Relaxed structures from a DFT study of interstitial H at the Ga core of the Frank partial of vacancy type in GaAs (F-43m)

They can include metastable forms and reference structures, such as a clean host or a free molecule. Learned potentials proposed many of the starting structures, and made any amorphous part.

The defect in the dipole's cell (As308Ga308H, charge -1), relaxed in r2SCAN:
617
Lattice="21.3215 -21.2769 -1.8854 20.0624 21.2769 1.9412 0 0 16.0337" pbc="T T T"
As 23.97 -11.868 0.05
Ga 26.29 -11.029 0.028
As 26.296 -8.571 0.03
Ga 28.543 -7.589 0.003
As 33.08 -7.492 0.02
Ga 7.861 -6.636 0.044
Ga 35.269 -6.274 0.05
As 28.495 -5.179 -0.005
Ga 24.027 -4.52 0.035
As 7.91 -4.166 0.032
Ga 30.56 -3.901 0.015
Ga 10.274 -3.613 -0.031
Ga 3.347 -2.954 0.031
As 24.168 -2.089 0.029
Ga 26.472 -1.229 -0.034
As 3.491 -0.469 0.042
As 19.101 -18.341 0.091
Ga 21.486 -17.577 0.094
As 21.581 -15.113 0.073
Ga 23.938 -14.332 0.06
Ga 16.957 -14.079 0.077
As 17.009 -11.617 0.071
Ga 19.354 -10.934 0.065
Ga 12.428 -10.394 0.078
As 19.387 -8.486 0.063
As 12.444 -7.94 0.09
Ga 21.711 -7.74 0.052
Ga 14.814 -7.384 0.06
As 21.723 -5.296 0.052
As 14.848 -4.953 0.062
Ga 17.195 -4.325 0.068
As 35.272 -3.744 0.052
Ga 37.627 -2.853 0.057
As 17.254 -1.908 0.094
Ga 19.573 -1.175 0.076
Ga 12.7 -0.594 0.097
As 37.702 -0.355 0.05
Ga 14.957 2.112 0.218
Ga 29.963 -1.657 0.593
As 12.601 1.737 0.872
Ga 9.472 7.566 1.787
As 7.356 6.185 1.938
As 14.095 7.645 1.923
As 9.531 10.022 1.877
Ga 11.694 11.309 1.903
Ga 27.456 -14.285 2.035
As 27.472 -11.785 2.04
Ga 29.682 -10.616 2.014
As 29.754 -8.158 2.031
Ga 25.158 -7.754 2.04
Ga 31.918 -6.847 2.04
As 25.157 -5.304 2.042
Ga 27.424 -4.386 2.026
As 31.887 -4.388 2.04
As 4.5 -3.832 2.032
Ga 6.888 -3.162 2.034
Ga 34.014 -2.977 2.047
As 27.716 -1.952 2.03
H 30.897 -1.599 2.032
Ga 23.048 -1.256 2.048
As 7.167 -0.649 2.023
As 34.038 -0.298 2.041
Ga 4.807 0.32 2.021
Ga 31.898 1.137 2.031
As 23.001 1.174 2.045
Ga 25.313 1.94 2.033
As 4.964 2.821 2.01
Ga 7.372 3.61 2.017
As 32.185 3.585 2.022
Ga 34.568 4.074 2.024
As 25.311 4.352 2.023
As 18.541 4.521 2.044
Ga 27.655 4.926 2.021
Ga 20.831 5.299 2.026
As 34.667 6.553 2.013
As 27.725 7.363 2.005
As 20.847 7.74 1.993
Ga 30.1 7.877 2.008
Ga 23.162 8.476 1.997
Ga 16.338 8.578 1.963
As 30.121 10.333 1.999
As 23.186 10.922 1.982
As 16.307 11.02 1.95
Ga 25.525 11.606 1.989
Ga 18.611 11.864 1.964
As 25.559 14.054 1.978
As 18.634 14.32 1.956
Ga 20.972 15.104 1.966
As 21.039 17.564 1.959
As 22.674 -18.405 2.102
Ga 17.932 -17.487 2.095
As 25.115 -15.145 2.067
As 18.062 -15.005 2.081
Ga 20.422 -14.271 2.078
As 20.481 -11.807 2.068
As 13.548 -11.322 2.072
Ga 22.817 -11.036 2.057
Ga 15.901 -10.705 2.075
As 22.847 -8.578 2.054
As 15.926 -8.255 2.075
As 8.955 -7.56 2.055
Ga 18.275 -7.614 2.068
Ga 11.305 -6.957 2.064
As 18.303 -5.178 2.072
As 11.321 -4.474 2.07
Ga 20.62 -4.446 2.06
Ga 13.731 -4.112 2.067
As 20.723 -2.012 2.062
As 13.706 -1.717 2.075
Ga 16.086 -1.078 2.081
Ga 38.944 0.453 2.052
As 16.26 1.313 2.093
Ga 18.529 2.091 2.062
Ga 13.996 5.253 2.127
As 11.571 4.74 2.535
As 12.745 1.498 3.387
Ga 29.963 -1.654 3.47
As 10.849 6.877 3.662
Ga 12.9 8.268 3.906
As 12.893 10.698 3.924
As 15.146 14.242 3.944
As 17.497 17.597 3.949
As 19.964 20.877 3.949
Ga 26.277 -11.028 4.045
As 26.288 -8.568 4.049
As 12.446 -7.929 4.045
Ga 28.519 -7.555 4.032
As 35.272 -3.745 4.047
Ga 3.347 -2.957 4.028
Ga 19.572 -1.169 4.048
As 3.496 -0.473 4
Ga 1.156 0.398 3.996
Ga 35.346 0.512 4.024
As 30.567 0.598 4.025
Ga 21.872 2.013 4.049
Ga 15.044 2.107 4.027
As 8.551 2.615 4.045
As 35.614 3.053 4.031
Ga 3.743 3.655 3.996
As 28.743 4.126 4.049
As 21.92 4.449 4.036
Ga 24.23 5.184 4.043
Ga 17.435 5.343 4.045
As 31.208 6.966 4.024
Ga 33.576 7.496 4.022
As 24.274 7.618 4.002
As 17.44 7.775 3.987
Ga 26.612 8.276 3.989
Ga 19.736 8.583 3.997
As 26.639 10.712 3.987
As 19.748 11.032 3.975
Ga 29.012 11.257 4.001
Ga 15.129 11.764 3.952
Ga 22.074 11.796 3.983
As 22.117 14.253 3.973
Ga 24.469 14.971 3.983
Ga 17.461 15.127 3.957
Ga 19.864 18.399 3.958
As 19.102 -18.342 4.102
Ga 21.488 -17.581 4.107
As 21.579 -15.116 4.085
Ga 23.935 -14.336 4.075
Ga 16.943 -14.099 4.082
As 23.962 -11.871 4.064
As 17.002 -11.634 4.075
Ga 19.348 -10.942 4.072
Ga 12.434 -10.384 4.061
As 19.385 -8.493 4.07
Ga 21.71 -7.745 4.061
As 33.086 -7.505 4.054
Ga 14.812 -7.364 4.085
Ga 7.853 -6.631 4.059
Ga 35.271 -6.276 4.059
As 21.725 -5.3 4.061
As 28.482 -5.154 4.064
As 14.839 -4.928 4.093
Ga 24.029 -4.523 4.055
Ga 17.191 -4.322 4.075
As 7.895 -4.159 4.063
Ga 30.558 -3.894 4.06
Ga 37.626 -2.852 4.061
As 24.169 -2.092 4.063
As 17.253 -1.905 4.062
Ga 26.475 -1.236 4.103
Ga 12.704 -0.787 4.133
As 37.701 -0.354 4.053
Ga 8.242 0.115 4.148
As 26.404 1.146 4.053
As 19.569 1.262 4.09
As 15.173 4.499 4.087
Ga 31.127 4.513 4.05
Ga 10.264 -3.637 4.176
Ga 11.027 3.09 4.251
As 10.347 -1.219 4.814
Ga 28.606 1.834 4.817
Ga 9.557 7.327 5.785
As 9.595 9.872 5.83
As 7.345 6.148 5.901
As 13.996 7.514 5.939
Ga 11.694 11.287 5.935
Ga 27.491 -14.307 6.047
As 27.487 -11.801 6.036
Ga 29.717 -10.665 5.956
As 29.774 -8.19 6.004
Ga 31.897 -6.792 6.038
As 4.464 -3.847 6.042
Ga 22.983 -1.265 6.049
As 34.124 -0.339 6.046
Ga 4.66 0.341 6.03
Ga 31.937 0.884 6.042
As 4.947 2.823 5.999
As 32.155 3.428 6.035
Ga 7.371 3.602 6.017
Ga 34.525 4.03 6.036
As 25.345 4.335 6.032
Ga 27.672 5.062 6.029
Ga 20.813 5.289 6.04
As 34.649 6.519 6.027
As 27.708 7.462 6.015
As 20.858 7.733 5.997
Ga 30.101 7.897 6.022
Ga 16.251 8.509 5.981
Ga 23.17 8.479 6.002
As 30.128 10.349 6.011
As 23.187 10.922 5.989
As 16.283 10.973 5.962
Ga 25.53 11.587 5.997
Ga 18.59 11.84 5.975
As 25.558 14.041 5.99
As 18.624 14.304 5.963
Ga 20.965 15.095 5.972
As 21.038 17.559 5.962
As 22.686 -18.404 6.115
Ga 17.927 -17.49 6.103
As 25.133 -15.146 6.075
As 18.054 -15.009 6.09
Ga 20.414 -14.275 6.086
As 20.474 -11.812 6.078
As 13.532 -11.312 6.078
Ga 22.808 -11.04 6.068
Ga 15.893 -10.727 6.079
As 22.837 -8.585 6.066
As 15.922 -8.282 6.076
Ga 25.145 -7.76 6.056
As 8.968 -7.566 6.062
Ga 18.267 -7.625 6.074
Ga 11.354 -7.086 6.077
As 25.138 -5.315 6.067
As 18.291 -5.191 6.075
As 11.406 -4.659 6.083
Ga 20.606 -4.458 6.064
Ga 27.389 -4.373 6.092
As 31.888 -4.286 6.056
Ga 13.742 -4.009 6.099
Ga 6.83 -3.163 6.064
Ga 34.061 -2.964 6.053
As 20.664 -2.024 6.061
As 13.852 -1.565 6.138
Ga 16.203 -1.035 6.08
As 6.919 -0.633 6.084
Ga 38.951 0.452 6.058
As 22.948 1.165 6.052
As 16.06 1.367 6.132
Ga 25.233 1.9 6.053
Ga 18.393 2.106 6.077
As 18.511 4.532 6.068
Ga 13.9 5.066 6.074
As 27.666 -1.963 6.159
As 12.108 3.424 6.385
As 10.38 -1.182 7.341
Ga 28.595 1.812 7.289
As 10.704 6.855 7.841
Ga 12.836 8.184 7.94
As 12.882 10.641 7.942
Ga 26.287 -11.037 8.046
Ga 28.544 -7.616 8.029
As 33.073 -7.469 8.049
As 7.911 -4.164 8.049
Ga 10.275 -3.612 7.985
Ga 3.347 -2.954 8.047
Ga 29.516 -1.706 7.954
Ga 8.33 0.211 7.963
Ga 1.154 0.399 8.035
As 30.528 0.488 8.026
As 26.384 1.115 8.047
As 8.582 2.823 8.045
As 35.611 3.042 8.039
Ga 3.763 3.655 8.005
As 28.727 4.116 8.017
As 21.923 4.449 8.039
Ga 31.116 4.478 8.024
Ga 24.229 5.189 8.016
As 31.203 6.94 8.021
Ga 33.563 7.496 8.025
As 24.268 7.621 8.013
As 17.449 7.774 7.981
Ga 26.607 8.276 8.034
Ga 19.743 8.58 7.992
As 26.635 10.71 8.013
As 19.748 11.028 7.98
Ga 29.005 11.256 8.012
Ga 15.112 11.748 7.958
Ga 22.072 11.791 7.99
As 15.143 14.235 7.952
As 22.107 14.247 7.98
Ga 24.455 14.96 7.987
Ga 17.46 15.124 7.964
As 17.499 17.597 7.954
Ga 19.871 18.402 7.964
As 19.988 20.88 7.956
As 19.1 -18.343 8.108
Ga 21.486 -17.579 8.11
As 21.578 -15.116 8.089
Ga 23.936 -14.335 8.077
Ga 16.937 -14.103 8.094
As 23.967 -11.873 8.067
As 16.995 -11.638 8.087
Ga 19.341 -10.95 8.082
Ga 12.424 -10.4 8.094
As 26.293 -8.582 8.052
As 19.373 -8.501 8.08
As 12.441 -7.944 8.106
Ga 21.695 -7.756 8.071
Ga 14.81 -7.388 8.075
Ga 7.86 -6.633 8.06
Ga 35.272 -6.269 8.068
As 21.696 -5.314 8.073
As 28.529 -5.216 8.052
As 14.842 -4.957 8.076
Ga 23.993 -4.539 8.069
Ga 17.188 -4.329 8.081
Ga 30.563 -3.86 8.064
As 35.28 -3.742 8.065
Ga 37.634 -2.855 8.071
As 24.037 -2.108 8.084
As 17.235 -1.911 8.098
Ga 26.309 -1.283 8.065
Ga 19.547 -1.174 8.072
Ga 12.704 -0.594 8.11
As 3.491 -0.469 8.059
As 37.706 -0.357 8.066
Ga 35.351 0.506 8.061
As 19.567 1.257 8.051
Ga 21.867 2.014 8.055
As 15.115 4.514 8.117
Ga 17.391 5.344 8.079
Ga 14.959 2.111 8.233
Ga 10.73 4.352 8.158
As 12.603 1.736 8.887
Ga 9.473 7.565 9.801
As 14.098 7.641 9.943
As 9.534 10.021 9.889
Ga 11.689 11.323 9.929
Ga 29.691 -10.63 10.031
As 29.768 -8.174 10.048
Ga 27.42 -4.369 10.043
As 4.5 -3.832 10.05
As 27.729 -1.944 10.048
As 7.168 -0.649 10.04
Ga 4.807 0.32 10.038
Ga 31.851 0.968 10.048
Ga 25.3 1.949 10.05
As 4.964 2.821 10.027
As 32.146 3.461 10.039
Ga 7.372 3.61 10.034
Ga 34.528 4.024 10.041
As 25.296 4.358 10.04
Ga 27.642 4.927 10.037
Ga 20.829 5.3 10.043
As 7.357 6.184 9.954
As 34.643 6.514 10.03
As 27.72 7.363 10.022
As 20.846 7.74 10.01
Ga 30.097 7.868 10.025
Ga 23.159 8.479 10.014
Ga 16.341 8.577 9.98
As 30.118 10.327 10.016
As 23.185 10.924 9.999
As 16.309 11.019 9.968
Ga 25.524 11.608 10.006
Ga 18.612 11.863 9.981
As 25.558 14.056 9.995
As 18.635 14.319 9.972
Ga 20.973 15.104 9.983
As 21.039 17.564 9.975
As 22.674 -18.406 10.119
Ga 17.929 -17.492 10.111
As 25.115 -15.147 10.083
As 18.057 -15.011 10.098
Ga 20.418 -14.276 10.094
Ga 27.457 -14.289 10.051
As 20.476 -11.813 10.085
As 27.473 -11.79 10.056
As 13.54 -11.335 10.087
Ga 22.813 -11.042 10.073
Ga 15.892 -10.716 10.09
As 22.841 -8.585 10.07
As 15.915 -8.266 10.091
Ga 25.152 -7.757 10.056
As 8.954 -7.559 10.071
Ga 18.262 -7.624 10.084
Ga 11.304 -6.958 10.08
Ga 31.899 -6.791 10.057
As 25.155 -5.31 10.059
As 18.282 -5.189 10.088
As 11.32 -4.474 10.086
Ga 20.594 -4.456 10.077
As 31.898 -4.288 10.056
Ga 13.73 -4.113 10.083
Ga 6.889 -3.162 10.051
Ga 34.053 -2.946 10.064
As 20.636 -2.019 10.079
As 13.705 -1.718 10.092
Ga 22.924 -1.245 10.064
Ga 16.084 -1.079 10.097
As 34.06 -0.314 10.058
Ga 38.944 0.452 10.068
As 22.982 1.182 10.062
As 16.259 1.311 10.109
Ga 18.527 2.089 10.079
As 18.541 4.519 10.06
Ga 13.999 5.249 10.146
As 11.572 4.74 10.551
As 12.746 1.497 11.403
As 10.849 6.877 11.678
Ga 12.9 8.269 11.922
As 12.894 10.7 11.94
Ga 28.52 -7.584 12.039
As 28.516 -5.194 12.04
Ga 30.562 -3.858 12.044
Ga 3.348 -2.957 12.046
As 24.039 -2.11 12.042
Ga 26.313 -1.289 12.041
As 3.496 -0.473 12.017
Ga 1.156 0.397 12.013
Ga 15.046 2.103 12.046
As 35.611 3.045 12.049
Ga 3.743 3.654 12.013
As 31.202 6.938 12.032
Ga 33.566 7.481 12.036
As 24.27 7.623 12.019
As 17.442 7.774 12.004
Ga 26.608 8.279 12.004
Ga 19.737 8.583 12.016
As 26.638 10.714 12.003
As 19.749 11.032 11.993
Ga 29.011 11.258 12.015
Ga 15.131 11.765 11.969
Ga 22.074 11.796 12.001
As 15.148 14.243 11.96
As 22.117 14.254 11.99
Ga 24.469 14.971 12.001
Ga 17.463 15.126 11.973
As 17.499 17.596 11.965
Ga 19.866 18.399 11.975
As 19.964 20.876 11.966
As 19.101 -18.343 12.119
Ga 21.487 -17.582 12.123
As 21.577 -15.118 12.101
Ga 23.933 -14.339 12.091
Ga 16.941 -14.102 12.1
As 23.96 -11.875 12.08
As 16.998 -11.638 12.092
Ga 26.275 -11.036 12.06
Ga 19.344 -10.948 12.089
Ga 12.432 -10.385 12.075
As 26.284 -8.579 12.061
As 19.376 -8.5 12.086
As 12.444 -7.931 12.061
Ga 21.698 -7.756 12.075
As 33.078 -7.482 12.058
Ga 14.809 -7.367 12.102
Ga 7.854 -6.631 12.076
Ga 35.274 -6.271 12.075
As 21.7 -5.315 12.074
As 14.834 -4.931 12.112
Ga 23.998 -4.54 12.055
Ga 17.185 -4.325 12.096
As 7.896 -4.158 12.08
As 35.28 -3.743 12.067
Ga 37.633 -2.854 12.081
As 17.235 -1.906 12.091
Ga 29.516 -1.704 12.145
Ga 19.547 -1.167 12.085
As 37.704 -0.356 12.071
As 30.53 0.488 12.069
Ga 35.35 0.508 12.055
As 26.383 1.11 12.051
As 19.561 1.264 12.111
Ga 21.863 2.016 12.068
As 8.551 2.615 12.062
As 28.728 4.109 12.057
As 15.176 4.494 12.105
As 21.915 4.452 12.056
Ga 31.115 4.476 12.051
Ga 24.224 5.19 12.06
Ga 17.437 5.34 12.064
Ga 10.264 -3.637 12.193
Ga 12.708 -0.787 12.152
Ga 8.243 0.115 12.165
Ga 11.027 3.09 12.266
As 10.349 -1.218 12.833
Ga 28.595 1.81 12.802
Ga 9.559 7.324 13.804
As 7.345 6.147 13.918
As 9.599 9.869 13.851
Ga 11.689 11.301 13.942
Ga 29.717 -10.666 13.976
As 29.774 -8.191 14.02
Ga 27.391 -4.371 14.017
As 27.671 -1.961 13.951
Ga 4.66 0.341 14.047
Ga 25.232 1.901 14.043
As 4.947 2.823 14.016
As 32.154 3.427 14.043
Ga 7.372 3.602 14.034
As 25.344 4.335 14.043
Ga 27.672 5.062 14.039
As 34.647 6.517 14.043
As 13.998 7.511 13.953
As 27.708 7.461 14.027
As 20.859 7.733 14.017
Ga 30.101 7.896 14.026
Ga 16.251 8.509 13.997
Ga 23.171 8.479 14.022
As 30.127 10.348 14.021
As 23.187 10.922 14.008
As 16.284 10.973 13.978
Ga 25.53 11.587 14.014
Ga 18.591 11.84 13.992
As 25.558 14.042 14.008
As 18.625 14.304 13.981
Ga 20.966 15.096 13.99
As 21.038 17.559 13.98
As 22.686 -18.404 14.132
Ga 17.928 -17.487 14.119
As 25.133 -15.146 14.092
As 18.058 -15.005 14.107
Ga 20.417 -14.273 14.103
Ga 27.491 -14.307 14.065
As 20.476 -11.81 14.094
As 27.487 -11.801 14.053
As 13.537 -11.302 14.094
Ga 22.81 -11.039 14.084
Ga 15.898 -10.72 14.096
As 22.838 -8.583 14.079
As 15.924 -8.277 14.093
Ga 25.147 -7.758 14.064
As 8.968 -7.567 14.078
Ga 18.27 -7.622 14.092
Ga 11.354 -7.086 14.094
Ga 31.897 -6.793 14.054
As 25.14 -5.314 14.057
As 18.292 -5.189 14.095
As 11.406 -4.659 14.101
Ga 20.607 -4.456 14.084
As 31.888 -4.287 14.051
Ga 13.742 -4.008 14.119
As 4.464 -3.847 14.059
Ga 6.831 -3.163 14.081
Ga 34.061 -2.964 14.072
As 20.665 -2.023 14.091
Ga 22.983 -1.265 14.078
Ga 16.203 -1.035 14.113
As 6.919 -0.634 14.101
As 34.124 -0.34 14.069
Ga 38.951 0.451 14.078
Ga 31.937 0.884 14.057
As 22.948 1.165 14.068
Ga 18.393 2.106 14.1
Ga 34.524 4.028 14.051
As 18.512 4.532 14.089
Ga 13.901 5.064 14.089
Ga 20.813 5.289 14.062
As 13.852 -1.565 14.163
As 16.059 1.366 14.154
As 12.107 3.424 14.4
Ga 28.606 1.836 15.275
As 10.378 -1.183 15.36
As 10.703 6.854 15.86
Ga 12.835 8.184 15.949
As 12.882 10.641 15.945
Ga 8.329 0.211 15.98
As 26.405 1.152 16.044
Ga 3.763 3.655 16.022
As 28.742 4.132 16.025
Ga 31.127 4.513 16.024
Ga 24.235 5.183 16.033
As 31.208 6.967 16.029
Ga 33.571 7.509 16.039
As 24.271 7.617 16.031
As 17.449 7.775 15.999
Ga 26.61 8.273 16.05
Ga 19.743 8.581 16.01
As 26.636 10.708 16.029
As 19.748 11.029 15.998
Ga 29.006 11.254 16.026
Ga 15.111 11.749 15.973
Ga 22.072 11.791 16.008
As 15.142 14.235 15.968
As 22.108 14.247 15.998
Ga 24.456 14.96 16.005
Ga 17.459 15.125 15.981
As 17.499 17.597 15.975
Ga 19.871 18.402 15.983
As 19.988 20.88 15.974
Ga 1.154 0.399 16.052
Ga 35.346 0.509 16.091
As 30.565 0.596 16.071
As 19.575 1.257 16.072
Ga 21.876 2.01 16.074
As 8.581 2.822 16.062
As 35.613 3.05 16.057
As 21.928 4.447 16.059
As 15.114 4.515 16.134
Ga 17.39 5.345 16.097
Ga 10.73 4.35 16.176
